Computed values

Compound	Case	Method	Remark	Result
Ir(111), with a quarter layer of O in fcc hollows (2×2)	C atom (in C5H5; bonded to H and 2 C, and to Ir of the surface; one of 5 alike) of the adsorbed product of the step RuCp2 → Ru(C5H5)* + C5H5*, coverage 0.98 per nm²	r²SCAN ΔSCF on r²SCAN+rVV10 geometries	its lab check passed, but had no case like this; the product may have lower forms	C 1s binding energy (referenced to the Fermi level, calibrated to one measured line) 284.08 eV
isolated Nb⁰–Sn⁰ atom pair	minimum-energy electronic state among those found	scalar-relativistic r²SCAN	-	energy difference ΔE between the second-lowest and lowest electronic configurations found at a separation of 0.8 Å 0.11 eV; energy difference ΔE between the second-lowest and lowest electronic configurations found at a separation of 0.9 Å 0.19 eV; energy difference ΔE between the second-lowest and lowest electronic configurations found at a separation of 1 Å 0.02 eV; energy difference ΔE between the second-lowest and lowest electronic configurations found at a separation of 1.1 Å 0.52 eV; energy difference ΔE between the second-lowest and lowest electronic configurations found at a separation of 1.2 Å 0.69 eV; energy difference ΔE between the second-lowest and lowest electronic configurations found at a separation of 1.3 Å 0.05 eV
Cu_6 cluster on the clean ZrN(100) surface	lowest total energy among the structures sampled, no cluster-surface reaction	RPBE	the same calculation in r2SCAN+rVV10 missed its lab check	energy per atom to break the cluster up completely into isolated adatoms on the surface 0.55 eV; reaction energy for cluster(N) → cluster(N−1) + isolated adatom, all adsorbed 0.91 eV; E_form per atom (vs. bulk metal) 0.69 eV; average binding energy per atom of the supported cluster, free-atom reference (positive = bound) 2.35 eV; fragmentation energy into adsorbed clusters of 4 and 2 atoms 1.41 eV; fragmentation energy into adsorbed clusters of 3 and 3 atoms 1.65 eV
Mo(CH3C(CH2)(CH3)N)((CH3)3CN)Cl2 adsorbed on Mo(110)	-	rev-vdW-DF2	this method missed its lab check	ΔE_f (vs. Mo(s), CH4(g), NH3(g), HCl(g), H2(g)) -0.26 eV